Calculated properties

mBEEF predicts that WRu$_3$CoSi$_5$ in P4mm (-2.4% isotropic strain within the (001) plane) has a near-Fermi-level density of states (DOS, window half-width ≈ 0.2 eV) of 0.439 states/eV per atom.
r2SCAN meta-GGA gives tetragonal intermetallic NdPd2Sn2 in I4/mmm (remark: doubtful: the cell isn't fully relaxed) a near-Fermi-level density of states (DOS, window half-width ≈ 0.2 eV) of 3.293 states/eV per atom, a spin polarisation near the Fermi level of 81.62 % and a maximum local spin moment of 3.108 Bohr magnetons.
DFT-LDA gives Fe$_4$CoAl$_2$ in R-3m (under an applied pressure of 2 GPa) a near-Fermi-level density of states (DOS, window half-width ≈ 0.2 eV) of 0.795 states/eV per atom, a spin polarisation near the Fermi level of 45.00 % and a maximum local spin moment of 1.982 Bohr magnetons.
HSE06 hybrid DFT gives NbMo2Te6 in P-6m2 a near-Fermi-level density of states (DOS, window half-width ≈ 0.2 eV) of 0.260 states/eV per atom.
rSCAN gives Nb$_3$Ag in Pm-3n a near-Fermi-level density of states (DOS, window half-width ≈ 0.2 eV) of 1.425 states/eV per atom.
r2SCAN meta-GGA predicts that Ag2F3 in R-3c (started as R-3c) has a near-Fermi-level density of states (DOS, window half-width ≈ 0.2 eV) of 0.422 states/eV per atom.
r2SCAN meta-GGA predicts that TaNi6Cd in P4/mmm (-3% biaxial strain in the (001) plane) has a near-Fermi-level density of states (DOS, window half-width ≈ 0.2 eV) of 0.715 states/eV per atom, an elastic strain energy of 18.66 meV atom⁻¹ and an average in-plane stress (tensile positive) of -8.507 GPa.
BEEF-vdW predicts that rutile VO$_2$ in P4$_2$/mnm has a near-Fermi-level density of states (DOS, window half-width ≈ 0.2 eV) of 0.510 states/eV per atom, a spin polarisation near the Fermi level of 99.00 % and a maximum local spin moment of 1.062 Bohr magnetons.
r2SCAN meta-GGA predicts that In$_2$Te$_5$ in C2/m (remark: doubtful: it relaxed to a cell whose proportions differ from the given one's by over 8%) has a near-Fermi-level density of states (DOS, window half-width ≈ 0.2 eV) of 0.475 states/eV per atom.
SOGGA11 predicts that ScFeC2 in Amm2 has a near-Fermi-level density of states (DOS, window half-width ≈ 0.2 eV) of 0.590 states/eV per atom, an average Fermi velocity of 2.243 10⁵ m/s, a spin polarisation near the Fermi level of -24.57 % and a maximum local spin moment of 0.924 Bohr magnetons.
r2SCAN meta-GGA gives IrIn$_4$ in Im-3m (keeping the FeIn$_4$ lattice) a near-Fermi-level density of states (DOS, window half-width ≈ 0.2 eV) of 0.711 states/eV per atom.
DFT (PBEsol) predicts that PdS$_2$ in Pnnm (+1.2% isotropic strain within the (100) plane) has a near-Fermi-level density of states (DOS, window half-width ≈ 0.2 eV) of 0.564 states/eV per atom, an elastic strain energy of 2.089 meV atom⁻¹ and an average in-plane stress (tensile positive) of 1.561 GPa.
r2SCAN meta-GGA gives Ta$_2$Se$_3$ in P2$_1$/m (-1.5% isotropic strain within the (001) plane) a near-Fermi-level density of states (DOS, window half-width ≈ 0.2 eV) of 0.394 states/eV per atom, an elastic strain energy of 3.816 meV atom⁻¹ and an average in-plane stress (tensile positive) of -2.148 GPa.
optPBE-vdW predicts that Mg$_3$Pt$_2$Cd$_2$ in R-3m has a near-Fermi-level density of states (DOS, window half-width ≈ 0.2 eV) of 0.368 states/eV per atom.
rev-vdW-DF2 predicts that gamma-CuTi-type TiAg (uniaxial ε_[110] = +1.6%, ε$_⊥$ = 0) has a near-Fermi-level density of states (DOS, window half-width ≈ 0.2 eV) of 0.514 states/eV per atom.
r2SCAN+rVV10+SOC gives Y2Cr2C3 in C2/m (+2% biaxial strain in the (001) plane, other dimensions held) a near-Fermi-level density of states (DOS, window half-width ≈ 0.2 eV) of 0.650 states/eV per atom.